Simulation summary

ScHf3 (P63/mmc), (10-10) surface, 11.1 Å film by PBE → vacuum work function 3.56 eV
PtNi3 (C2/m), (100) surface, 12.7 Å film by r2SCAN → vacuum work function 4.96 eV
YCuAs2 (P4/nmm), (100) surface, 7.7 Å film by r2SCAN → vacuum work function 4.02 eV
Ti3CoPd2Ge3 (Amm2), (010) surface, 22.9 Å film by PBE → vacuum work function 3.89 eV
Mn3Sn (P63/mmc), (0001) surface, 8.5 Å film by PW91 → vacuum work function 4.22 eV
marcasite-type RuAs2 (Pnnm), (100) surface, 11.0 Å film by PBE → vacuum work function 4.78 eV
GeSiC (C2/m), (010) surface, 5.1 Å film by LDA → vacuum work function 4.66 eV
1T-TiSe2 (P-3m1), sheet, 2 layers by PBE+D3(BJ) → vacuum work function 5.34 eV
Co3Ge2 (P-6m2), (11-20) surface, 7.8 Å film by PBEsol → vacuum work function 4.90 eV
molybdenum(IV) telluride, As incorporated on the Te sublattice in a sheet, 7.14% As by PBEsol (remark: doubtful) → vacuum work function 4.88 eV
Ni2InSb (Pmn21), (100) surface, 3.8 Å film by LDA → vacuum work function 4.42 eV
NbV (Cmmm), (100) surface, 6.4 Å film by PBE → vacuum work function 3.62 eV
GaAl2 (C2/c), (001) surface, 11.5 Å film by PBE+D4 → vacuum work function 4.12 eV
Ta3B2 (P4/mbm), (100) surface, 9.3 Å film by PBE → vacuum work function 4.17 eV
B20 nickel monosilicide, (001) surface, 11.2 Å film by PBEsol → vacuum work function 4.77 eV [experimental value: NiSi (Pnma): work function = 4.82 eV]
PbSrNb2O6 (I-42m), (100) surface, 5.7 Å film by r2SCAN → vacuum work function 2.98 eV
PdNi2 (P-3m1), (11-20) surface, 4.0 Å film by PBE → vacuum work function 4.60 eV
Hf2CO (R-3m), (10-10) surface, 5.6 Å film by PBE → vacuum work function 4.03 eV
FeNiSi2 (P21), (001) surface, 13.4 Å film by PBE (remark: doubtful) → vacuum work function 4.53 eV
rhombohedral elemental bismuth, (11-20) surface, 9.2 Å film by PBEsol → vacuum work function 3.92 eV [experimental value: Bi (R-3m): work function = 4.25 eV (photoelectric)]
palladium diarsenide (C2/c), (001) surface, 8.0 Å film by PBE → vacuum work function 4.66 eV
ScBSe3 (I-4m2), (100) surface, 7.2 Å film by PBEsol → vacuum work function 5.60 eV
RuPd2NiGe2 (P-4m2), (001) surface, 6.5 Å film by PBEsol → vacuum work function 4.76 eV
NbP (I41md), (110) surface, 5.9 Å film by PBE → vacuum work function 3.89 eV
elemental silver (R-3m), (11-20) surface, 7.1 Å film by r2SCAN → vacuum work function 4.18 eV [experimental value: Ag (Fm-3m): work function = 4.31 eV (zero-temperature intercept of linear fit in T)]
CuSnO2 (P4mm), sheet, 1 layer by LDA (remark: doubtful) → vacuum work function 5.25 eV
Li3Ga2 (R-3m), (0001) surface, 9.2 Å film by revPBE → vacuum work function 3.83 eV
rock-salt HfN (Fm-3m), (001) surface, 9.0 Å film by PBE → vacuum work function 2.06 eV [experimental value: HfN (Fm-3m): work function = 3.7 eV]
ReSTe (R3m), sheet, 3 layers by LDA (remark: doubtful) → vacuum work function 4.85 eV
Ta2NbGe6 (C222), (001) surface, 13.6 Å film by LDA → vacuum work function 4.67 eV
vanadium(IV) sulfide (R-3m), sheet, 1 layer by LDA → vacuum work function 5.71 eV
NbSSe (R3m), sheet, 1 layer by PBE+D3(BJ) (remark: doubtful) → vacuum work function 5.60 eV